Computed values

We ran DFT (r2SCAN) on an Ag substitutional on Pt (Ag$_{Pt}$) (8-fold site) in AsPt$_{3}$Y (space group I4mm, tetragonal) (1 out of 15) and found that its density of states within about 0.4 eV of the Fermi energy is 0.439 states/eV per atom.